Relaxed structures from a DFT study of B on C's site at the C core of the 90° Shockley partial in SiC (F-43m)

They can include metastable forms and reference structures, such as a clean host or a free molecule. Learned potentials proposed many of the starting structures, and made any amorphous part.

The defect in the dipole's cell (BC287Si288, net moment 1 μB), relaxed in r2SCAN:
576
Lattice="15.0888 -15.1411 0.0158 16.9147 15.1411 -0.0209 0 0 12.3218" pbc="T T T"
Si 17.46 -12.284 0.012
C 12.056 -10.415 0.012
Si 13.838 -9.778 0.011
C 8.442 -7.883 0.017
C 13.824 -7.883 0.007
Si 15.608 -7.254 0.006
C 15.644 -5.363 0.005
C 20.931 -5.375 0.004
Si 22.704 -4.775 0.019
Si 6.601 -4.695 0.011
Si 17.431 -4.733 0.003
C 22.761 -2.886 0.019
C 27.854 -2.918 0.009
C 6.525 -2.804 0.006
C 12.192 -2.824 0
C 17.533 -2.845 0.001
Si 2.877 -2.195 0.012
Si 14.03 -2.198 0.002
C 2.619 -0.308 0.033
C 14.287 -0.314 0.003
Si 0.815 0.322 0.006
Si 6.051 0.362 0.017
C 16.274 2.211 -0.002
C 27.273 2.155 0.012
Si 18.076 2.843 -0.005
Si 29.047 2.83 -0.002
Si 12.822 2.899 -0.001
C 18.152 4.734 0
C 23.546 4.68 0.029
C 12.867 4.765 0.003
Si 25.35 5.328 0.006
Si 14.629 5.378 0.001
Si 19.949 5.355 0.005
C 9.341 7.246 -0.006
C 14.637 7.255 0.004
C 19.966 7.253 0.002
Si 11.105 7.855 0.015
Si 16.402 7.888 -0.001
Si 21.756 7.887 0.006
C 11.083 9.721 0.04
C 16.366 9.774 -0.005
C 21.732 9.789 -0.004
Si 12.833 10.356 0.004
Si 18.13 10.409 -0.007
C 18.034 12.298 -0.014
Si 14.48 12.907 -0.015
Si 10.911 0.502 0.138
Si 23.533 2.752 0.069
Si 24.534 -2.298 0.165
C 25.118 -0.487 0.68
Si 8.812 0.507 1.166
C 9.409 -2.732 1.449
C 26.63 -0.495 1.352
C 14.74 -10.405 1.55
C 20.032 -10.365 1.53
Si 16.508 -9.77 1.548
C 11.13 -7.886 1.548
C 16.492 -7.883 1.545
C 21.777 -7.879 1.536
Si 12.93 -7.253 1.548
Si 23.547 -7.29 1.547
Si 18.263 -7.249 1.543
C 12.965 -5.352 1.548
C 18.293 -5.367 1.543
C 7.55 -5.297 1.548
Si 20.068 -4.75 1.544
Si 9.367 -4.661 1.508
Si 14.771 -4.729 1.546
C 20.15 -2.866 1.539
C 14.875 -2.837 1.548
Si 11.336 -2.151 1.527
Si 16.691 -2.203 1.541
C 22.169 -0.378 1.491
C 16.92 -0.317 1.532
Si 18.738 0.313 1.507
Si 30.188 0.312 1.519
C 3.262 2.23 1.534
C 13.644 2.22 1.54
C 18.952 2.202 1.532
C 8.447 2.321 1.466
Si 15.422 2.85 1.54
Si 20.787 2.808 1.536
Si 4.983 2.906 1.516
Si 10.199 2.948 1.524
C 15.494 4.737 1.541
C 20.843 4.712 1.545
C 26.244 4.666 1.541
C 10.219 4.797 1.536
Si 6.697 5.405 1.507
Si 11.989 5.382 1.542
Si 17.274 5.369 1.54
C 17.291 7.26 1.54
C 22.667 7.252 1.55
Si 13.75 7.872 1.545
Si 19.072 7.891 1.54
C 13.718 9.748 1.546
C 19.042 9.787 1.536
Si 15.467 10.394 1.536
Si 20.822 10.431 1.535
C 15.378 12.279 1.526
Si 17.116 12.93 1.525
C 16.897 14.821 1.523
C 13.057 -12.935 1.55
Si 14.818 -12.294 1.552
Si 11.132 -9.804 1.553
Si 7.545 -7.231 1.559
C 23.545 -5.441 1.554
Si 25.295 -4.834 1.62
C 3.827 -2.813 1.556
Si 21.925 -2.267 1.551
Si 26.98 -2.334 1.563
Si 5.612 -2.144 1.569
C 5.338 -0.256 1.614
C 11.752 -0.299 1.589
Si 3.483 0.344 1.565
Si 13.495 0.328 1.559
Si 26.271 2.727 1.556
Si 22.652 5.329 1.568
C 11.99 7.245 1.552
C 25.271 -2.993 1.706
C 24.379 2.112 1.66
Si 23.918 0.237 1.886
C 9.089 -0.276 2.893
Si 8.6 -2.104 3.022
C 29.295 -0.337 3.019
Si 21.336 0.27 3.021
Si 27.425 0.264 2.973
Si 7.578 2.949 3.014
C 7.58 4.803 3.041
C 15.718 -12.926 3.091
Si 17.467 -12.285 3.094
C 12.052 -10.421 3.09
C 17.397 -10.401 3.087
Si 13.836 -9.781 3.088
Si 19.151 -9.759 3.081
C 8.442 -7.884 3.097
C 13.824 -7.886 3.087
C 19.133 -7.886 3.082
Si 15.609 -7.255 3.085
Si 20.896 -7.272 3.079
Si 10.237 -7.231 3.085
C 15.646 -5.365 3.084
C 20.905 -5.415 3.083
C 10.256 -5.302 3.071
Si 22.67 -4.844 3.088
Si 12.08 -4.704 3.087
Si 17.431 -4.734 3.082
Si 6.653 -4.637 3.094
C 22.677 -3.018 3.085
C 27.86 -2.91 3.104
C 12.162 -2.805 3.096
C 17.533 -2.847 3.08
C 6.647 -2.669 3.092
Si 2.871 -2.198 3.09
Si 14.02 -2.191 3.091
Si 19.324 -2.221 3.076
C 2.628 -0.307 3.089
C 14.287 -0.307 3.113
C 19.54 -0.333 3.058
Si 0.829 0.323 3.074
Si 10.861 0.347 3.091
Si 16.093 0.325 3.088
C 11.013 2.238 3.059
C 16.28 2.213 3.079
C 21.654 2.158 3.098
C 27.248 2.163 3.068
C 5.822 2.353 3.068
Si 18.081 2.843 3.075
Si 29.036 2.82 3.063
Si 12.787 2.855 3.075
C 12.846 4.735 3.081
C 18.156 4.737 3.079
C 23.544 4.684 3.13
Si 25.352 5.328 3.088
Si 9.342 5.401 3.072
Si 14.618 5.362 3.08
Si 19.954 5.36 3.083
C 14.63 7.244 3.083
C 9.339 7.254 3.079
C 19.976 7.266 3.08
Si 11.109 7.847 3.098
Si 16.397 7.882 3.08
Si 21.771 7.905 3.085
C 11.095 9.698 3.122
C 16.363 9.769 3.076
C 21.763 9.829 3.076
Si 12.833 10.354 3.093
Si 18.127 10.406 3.074
C 18.03 12.295 3.066
Si 14.475 12.915 3.058
Si 6.014 0.502 3.216
Si 23.53 2.761 3.186
Si 24.359 -2.348 3.258
C 23.84 -0.513 3.734
Si 8.106 0.511 4.251
C 22.301 -0.501 4.408
C 26.745 -0.382 4.547
C 8.437 2.322 4.549
C 13.042 -12.938 4.625
Si 14.811 -12.3 4.63
C 14.736 -10.409 4.63
C 20.03 -10.362 4.63
Si 11.15 -9.781 4.631
Si 16.505 -9.773 4.628
C 11.14 -7.873 4.624
C 16.489 -7.886 4.626
C 21.779 -7.879 4.62
Si 18.259 -7.254 4.622
Si 23.548 -7.283 4.635
Si 7.544 -7.232 4.638
Si 12.936 -7.248 4.625
C 12.971 -5.352 4.622
C 18.287 -5.374 4.623
C 23.546 -5.428 4.641
C 7.549 -5.301 4.633
Si 20.06 -4.765 4.621
Si 9.364 -4.663 4.623
Si 14.775 -4.729 4.624
C 20.135 -2.891 4.62
C 3.81 -2.832 4.625
C 14.883 -2.841 4.624
C 9.401 -2.735 4.619
Si 21.906 -2.328 4.607
Si 26.967 -2.274 4.628
Si 16.695 -2.203 4.62
Si 5.577 -2.145 4.629
C 16.931 -0.318 4.62
Si 3.421 0.335 4.648
Si 13.429 0.34 4.648
Si 18.734 0.317 4.603
Si 30.162 0.309 4.576
C 3.255 2.229 4.623
C 13.632 2.222 4.62
C 18.944 2.207 4.617
Si 15.419 2.848 4.617
Si 20.771 2.821 4.622
Si 26.342 2.807 4.638
Si 4.979 2.911 4.62
Si 10.193 2.902 4.597
C 15.491 4.735 4.621
C 20.837 4.721 4.627
C 26.28 4.711 4.623
C 10.215 4.768 4.607
Si 22.645 5.342 4.65
Si 6.699 5.402 4.593
Si 11.984 5.369 4.623
Si 17.273 5.366 4.619
C 11.989 7.233 4.633
C 17.289 7.256 4.62
C 22.664 7.26 4.631
Si 13.75 7.865 4.625
Si 19.07 7.887 4.62
C 13.721 9.738 4.625
C 19.038 9.78 4.614
Si 15.467 10.395 4.615
Si 20.817 10.421 4.615
C 15.377 12.284 4.603
Si 17.116 12.931 4.604
C 16.896 14.824 4.588
Si 25.304 -4.83 4.674
C 25.284 -2.978 4.725
Si 11.292 -2.154 4.651
C 5.165 -0.282 4.683
C 11.569 -0.268 4.695
C 24.56 2.14 4.738
Si 24.997 0.257 4.942
C 7.825 -0.283 5.961
Si 21.501 0.261 6.047
Si 8.319 -2.137 6.094
C 19.623 -0.336 6.101
C 29.365 -0.34 6.129
Si 27.571 0.262 6.084
C 21.686 2.158 6.137
C 5.874 2.257 6.145
Si 7.587 2.935 6.102
C 7.579 4.792 6.127
Si 9.344 5.388 6.146
C 18.034 12.298 6.147
Si 14.478 12.907 6.142
C 15.711 -12.926 6.173
Si 17.459 -12.284 6.173
C 12.055 -10.415 6.172
C 17.396 -10.397 6.169
Si 13.837 -9.778 6.171
Si 19.148 -9.741 6.163
C 8.443 -7.882 6.178
C 13.824 -7.883 6.168
C 19.138 -7.868 6.163
Si 15.608 -7.254 6.167
Si 20.907 -7.253 6.16
Si 10.241 -7.241 6.165
C 15.644 -5.363 6.166
C 20.928 -5.38 6.165
C 10.271 -5.328 6.151
Si 22.701 -4.786 6.178
Si 6.601 -4.695 6.173
Si 12.089 -4.715 6.162
Si 17.432 -4.733 6.163
C 22.755 -2.901 6.179
C 27.853 -2.919 6.163
C 6.525 -2.804 6.168
C 12.192 -2.823 6.161
C 17.535 -2.844 6.161
Si 2.878 -2.195 6.173
Si 14.03 -2.197 6.163
Si 19.333 -2.219 6.151
C 2.619 -0.308 6.195
C 14.287 -0.313 6.163
Si 0.815 0.322 6.168
Si 16.085 0.324 6.151
Si 6.051 0.362 6.178
C 16.273 2.212 6.158
C 27.271 2.156 6.167
C 11.069 2.347 6.153
Si 18.075 2.844 6.155
Si 23.543 2.754 6.22
Si 29.046 2.829 6.156
Si 12.822 2.899 6.16
C 18.151 4.735 6.161
C 23.548 4.681 6.189
C 12.866 4.765 6.165
Si 25.351 5.33 6.166
Si 14.629 5.377 6.163
Si 19.949 5.355 6.166
C 9.341 7.243 6.156
C 14.637 7.255 6.166
C 19.966 7.254 6.163
Si 11.107 7.847 6.174
Si 16.402 7.888 6.161
Si 21.756 7.887 6.169
C 11.088 9.707 6.196
C 16.366 9.774 6.157
C 21.732 9.789 6.158
Si 12.833 10.352 6.162
Si 18.13 10.409 6.154
Si 24.527 -2.331 6.308
Si 10.91 0.502 6.299
C 25.063 -0.511 6.736
Si 8.812 0.506 7.328
C 26.592 -0.498 7.477
C 9.409 -2.732 7.61
C 22.155 -0.384 7.646
C 8.447 2.32 7.627
C 13.054 -12.936 7.71
Si 14.816 -12.295 7.713
C 14.739 -10.406 7.71
C 20.031 -10.365 7.691
Si 11.132 -9.805 7.714
Si 16.507 -9.77 7.709
C 11.13 -7.887 7.708
C 16.492 -7.884 7.706
C 21.776 -7.879 7.698
Si 12.93 -7.254 7.709
Si 23.546 -7.292 7.709
Si 7.545 -7.233 7.721
Si 18.262 -7.249 7.704
C 12.965 -5.352 7.708
C 18.292 -5.368 7.704
C 23.544 -5.442 7.716
C 7.55 -5.298 7.709
Si 20.066 -4.75 7.704
Si 9.367 -4.661 7.67
Si 14.771 -4.729 7.707
C 20.147 -2.868 7.699
C 3.827 -2.813 7.717
C 14.875 -2.837 7.708
Si 21.918 -2.267 7.704
Si 26.977 -2.331 7.707
Si 11.336 -2.151 7.688
Si 16.692 -2.203 7.699
Si 5.612 -2.144 7.73
C 11.752 -0.299 7.75
C 16.924 -0.317 7.684
Si 3.483 0.344 7.726
Si 13.495 0.328 7.719
Si 18.747 0.313 7.657
Si 30.176 0.311 7.676
C 3.262 2.23 7.695
C 13.644 2.22 7.701
C 18.955 2.201 7.688
Si 26.27 2.724 7.712
Si 15.422 2.85 7.701
Si 20.791 2.804 7.695
Si 4.983 2.905 7.678
Si 10.199 2.948 7.685
C 15.494 4.737 7.703
C 20.845 4.709 7.703
C 26.244 4.664 7.701
C 10.219 4.797 7.698
Si 22.654 5.325 7.729
Si 6.697 5.404 7.668
Si 11.989 5.381 7.704
Si 17.274 5.368 7.702
C 11.99 7.244 7.715
C 17.291 7.259 7.702
C 22.668 7.25 7.711
Si 13.749 7.872 7.706
Si 19.072 7.891 7.702
C 13.716 9.749 7.707
C 19.042 9.787 7.697
Si 15.466 10.395 7.697
Si 20.822 10.431 7.697
C 15.375 12.28 7.685
Si 17.113 12.93 7.685
C 16.89 14.822 7.682
Si 25.299 -4.854 7.77
C 25.28 -3.015 7.841
C 5.338 -0.256 7.775
C 24.387 2.105 7.807
Si 23.921 0.207 7.988
C 9.089 -0.276 9.054
Si 27.399 0.263 9.136
C 17.397 -10.4 9.248
Si 13.835 -9.783 9.249
Si 19.151 -9.758 9.242
C 13.824 -7.887 9.248
C 19.134 -7.884 9.243
Si 15.608 -7.256 9.246
Si 20.898 -7.269 9.24
Si 10.236 -7.232 9.246
C 15.645 -5.366 9.245
C 20.907 -5.408 9.244
C 10.256 -5.303 9.232
Si 22.673 -4.836 9.249
Si 12.08 -4.704 9.248
Si 17.43 -4.734 9.244
C 22.681 -2.996 9.245
C 17.531 -2.847 9.24
Si 19.32 -2.22 9.237
Si 8.6 -2.104 9.183
C 2.626 -0.306 9.249
C 19.523 -0.332 9.211
C 29.28 -0.337 9.175
Si 0.826 0.323 9.233
Si 16.097 0.323 9.246
Si 21.319 0.268 9.184
C 11.013 2.238 9.22
C 16.281 2.211 9.238
C 27.244 2.161 9.228
C 5.822 2.353 9.23
Si 18.083 2.84 9.234
Si 29.034 2.817 9.224
Si 7.578 2.949 9.176
Si 12.788 2.855 9.236
C 12.846 4.736 9.243
C 18.158 4.735 9.239
C 7.58 4.804 9.203
Si 25.351 5.323 9.249
Si 9.343 5.401 9.233
Si 14.618 5.363 9.242
Si 19.955 5.357 9.243
C 14.63 7.245 9.245
C 9.339 7.256 9.241
C 19.977 7.264 9.241
Si 16.397 7.882 9.241
Si 21.772 7.903 9.246
C 16.362 9.77 9.237
C 21.763 9.828 9.237
Si 18.126 10.406 9.235
C 18.029 12.296 9.226
Si 14.471 12.917 9.216
C 15.717 -12.926 9.251
Si 17.466 -12.285 9.254
C 12.051 -10.423 9.251
C 8.442 -7.887 9.258
Si 6.653 -4.638 9.255
C 27.853 -2.902 9.26
C 12.162 -2.806 9.257
C 6.647 -2.669 9.253
Si 2.87 -2.198 9.25
Si 14.021 -2.191 9.251
C 14.29 -0.308 9.272
Si 10.861 0.347 9.252
C 21.65 2.155 9.256
Si 23.531 2.738 9.344
C 23.546 4.671 9.289
Si 11.109 7.847 9.26
C 11.093 9.702 9.284
Si 12.831 10.359 9.252
Si 24.394 -2.383 9.367
Si 6.014 0.503 9.377
B 23.71 -0.444 10.045
Si 8.106 0.512 10.412
C 22.189 -0.473 10.629
C 26.765 -0.382 10.737
Si 30.159 0.309 10.734
C 8.437 2.322 10.71
C 16.894 14.824 10.746
C 13.04 -12.939 10.786
Si 14.81 -12.3 10.79
C 14.736 -10.409 10.791
C 20.031 -10.361 10.791
Si 11.15 -9.782 10.792
Si 16.505 -9.773 10.789
C 11.14 -7.874 10.785
C 16.489 -7.886 10.787
C 21.78 -7.875 10.781
Si 18.26 -7.252 10.784
Si 23.548 -7.278 10.796
Si 7.544 -7.234 10.798
Si 12.935 -7.249 10.786
C 12.971 -5.353 10.783
C 18.287 -5.374 10.784
C 23.547 -5.419 10.801
C 7.549 -5.302 10.794
Si 20.06 -4.761 10.784
Si 25.303 -4.821 10.836
Si 9.364 -4.664 10.784
Si 14.774 -4.73 10.785
C 20.133 -2.89 10.782
C 3.809 -2.832 10.785
C 14.882 -2.841 10.785
C 9.401 -2.735 10.78
Si 21.901 -2.307 10.776
Si 26.977 -2.268 10.795
Si 11.293 -2.154 10.812
Si 16.693 -2.204 10.782
Si 5.576 -2.145 10.79
C 5.164 -0.282 10.843
C 16.928 -0.319 10.782
Si 3.421 0.336 10.808
Si 13.431 0.34 10.808
Si 18.728 0.314 10.766
C 3.255 2.23 10.784
C 13.633 2.221 10.781
C 18.943 2.204 10.778
Si 15.42 2.846 10.778
Si 20.77 2.818 10.782
Si 26.344 2.802 10.8
Si 4.979 2.912 10.781
Si 10.193 2.903 10.758
C 15.492 4.734 10.781
C 20.837 4.719 10.788
C 26.281 4.709 10.785
C 10.215 4.769 10.768
Si 22.646 5.336 10.808
Si 6.699 5.404 10.754
Si 11.984 5.371 10.785
Si 17.274 5.365 10.78
C 11.988 7.237 10.796
C 17.29 7.255 10.78
C 22.664 7.256 10.791
Si 13.749 7.867 10.786
Si 19.07 7.886 10.781
C 13.719 9.742 10.786
C 19.038 9.78 10.774
Si 15.466 10.396 10.776
Si 20.816 10.421 10.775
C 15.374 12.286 10.763
Si 17.114 12.932 10.763
C 25.287 -2.955 10.885
C 11.571 -0.269 10.855
C 24.562 2.146 10.909
Si 25.043 0.249 11.227
C 7.825 -0.283 12.121
Si 21.454 0.259 12.23
C 15.711 -12.926 12.333
C 17.396 -10.396 12.33
Si 19.149 -9.74 12.324
C 19.139 -7.866 12.324
Si 10.241 -7.241 12.326
Si 20.908 -7.249 12.322
C 10.271 -5.329 12.312
Si 12.089 -4.715 12.323
Si 19.329 -2.218 12.316
Si 8.319 -2.137 12.254
C 19.596 -0.334 12.282
C 29.382 -0.341 12.296
Si 16.085 0.323 12.314
Si 27.596 0.26 12.264
C 21.675 2.158 12.304
C 5.874 2.258 12.306
C 11.069 2.347 12.314
Si 7.587 2.936 12.263
C 7.579 4.793 12.288
Si 9.344 5.39 12.307
